First-principles data

Task: estimate the r2SCAN+U result for monoclinic KMo3O14P2 (space group No. 11).
Answer: Pugh's ratio B/G 1.79, longitudinal speed of sound 4.57 km/s, S-wave velocity VS 2.58 km/s, vm 2.87 km/s, ΘD 356 K and minimum phonon thermal conductivity 0.94 W/(m·K)

Q: What does DFT (r2SCAN) give for rhombohedral Zr3La5N8 (space group No. 166)?
A: The real permittivity ε′ at 633 nm is 2.3 and the Im(ε) at 633 nm is 1.8.

Q: What does r2SCAN+rVV10 give for triclinic In(IO3)2(OH)·H2O (space group No. 2)?
A: The valence-band separation Ev1 − Ev2 is 0.00 eV.

Q: What does r2SCAN+U+rVV10 give for triclinic HgCu2I5 (space group No. 1)?
A: The net magnetization is 0.00 μ_B/atom.

Q: What does DFT (r2SCAN) give for monoclinic Ac2YHoO6 (space group No. 14)?
A: The effective mass of electrons along the ab-plane normal is 0.35 m0, the effective mass of electrons along the crystallographic b axis is 0.38 m0 and the electron effective mass along a is 0.39 m0.

Task: estimate the DFT (r2SCAN) result for triclinic Mn2BaAsN2 (space group No. 2).
Answer: net magnetization 0.00 μ_B/atom

Q: What does r2SCAN+rVV10 give for Cs3Pb2Br7 (space group I4/mmm)?
A: The m* of holes parallel to the (001) plane is 0.22 m0.

Q: What does r2SCAN+rVV10 give for monoclinic RuNaH2Cl8 (space group No. 12)?
A: The V/N is 22.4 A^3/atom.

Q: What does DFT (r2SCAN) give for Mg3PdAl3Sn2 (space group P-62m)?
A: The electric field gradient Vzz at Sn is 0.33 ×10²¹ V/m² and the η of the EFG at Sn is 0.00.

Task: estimate the DFT (r2SCAN) result for orthorhombic Ru5FeSc6 (space group No. 71).
Answer: heat of formation -0.48 eV atom⁻¹

Q: What does r2SCAN+rVV10 give for rhombohedral NpSc3Tl4Te8 (space group No. 166)?
A: The electron occupation of the 6s subshell per thallium atom is 1.9, the normalized first moment of the occupied Tl 6s projected density of states about the VBM is -5.59 eV, the electron occupation of the 6p subshell per thallium atom is 1.1, the electron occupation of the 3d subshell per scandium atom is 1.7, the normalized first moment of the occupied Sc 3d projected density of states about the VBM is -2.73 eV and the electron occupation of the 6d subshell per neptunium atom is 2.1.

Q: What does DFT (r2SCAN) give for trigonal Al2NbTi3 (space group No. 164)?
A: The density of electronic states at εF is 0.98 per eV per atom.

Q: What does DFT (r2SCAN) give for rhombohedral Sn2Ni2NbSc (space group No. 160)?
A: The Pugh's ratio B/G is 1.66, the longitudinal speed of sound is 5.57 km/s, the S-wave velocity VS is 3.22 km/s, the vm is 3.58 km/s, the ΘD is 404 K and the minimum phonon thermal conductivity is 0.97 W/(m·K).

Q: What does r2SCAN+U+rVV10 give for monoclinic MnMgTl2Cl6 (space group No. 14)?
A: The V/N is 24.4 A^3/atom.

Q: What does DFT (r2SCAN) give for ZrTiCo4 (space group F-43m)?
A: The average QTAIM charge of Zr is 1.45 e, the average QTAIM charge of Ti is 1.30 e and the average QTAIM charge of Co is -0.69 e.

Task: estimate the hybrid DFT (HSE06) result for monoclinic PaCa5N5 (space group No. 12).
Answer: calculated VBM–CBM gap 0.82 eV